DFT results

compound & symmetry & system & functional & specific surface energy [J m-2] \\
\hline
Nd5Ge3O & P63/mcm & (11-22) surface & r2SCAN & 0.97 \\
Mn₂O₈Ti₃(110) surface & P4₃32, no. 212 & - & r2SCAN & 0.90 \\
Cd₃Cs₂Te₄(010) surface & Ibam, no. 72 & - & r2SCAN+rVV10 & 0.32 \\
Cr₂Ir(110) surface & Fd3̄m, no. 227 & spin-unpolarized & r2SCAN & 3.27 \\